Simulation summary

| crystal | space group | method | total magnetic moment per atom [Bohr magnetons per atom] |
|---|---|---|---|
| ZnCuSn₂O₆ | Cm, No. 8 | PW91 | 0.10 |